{"formula": "Σ3 (112)[1-10] symmetric tilt grain boundary in bcc Mo", "case": "loaded normal to the GB at 0 K, lateral dimensions fixed, 20-site bicrystal, minimum width 2.7 Å, GB spacing 13 Å, 450 eV cutoff, strain relative to the clean bicrystal length, tension positive", "xc": "RPBE", "normal stress at 0% strain [GPa]": 0.1, "normal stress at 3% strain [GPa]": 10.3, "normal stress at 6% strain [GPa]": 18.2, "normal stress at 9% strain [GPa]": 24.1, "normal stress at 12% strain [GPa]": 28.8, "normal stress at 15% strain [GPa]": 32.2}
{"formula": "Ge substituting for Cu at the Σ5 (210)[001] symmetric tilt grain boundary in fcc Cu", "case": "one Ge atom per 0.14 nm² of boundary, pulled along its normal at 0 K with the lateral lattice held, 30-site bicrystal 3.6 Å across at its narrowest with boundaries 12 Å apart, strain counted from the clean bicrystal's length, tension positive", "xc": "DFT (PBEsol)", "normal stress at 0% strain [GPa]": -3.6, "normal stress at 3% strain [GPa]": 2.7, "normal stress at 6% strain [GPa]": 7.9, "normal stress at 9% strain [GPa]": 12.0, "normal stress at 12% strain [GPa]": 14.3, "normal stress at 15% strain [GPa]": 15.9}